Calculated properties

1. intermetallic Li3NdBi2(10-10) slab (No. 164), film thickness 8.1 Å: PBEsol+SOC highest spin magnetic moment among all atomic sites 3.127 Bohr magnetons, largest orbital moment magnitude on any atom 2.177 Bohr magnetons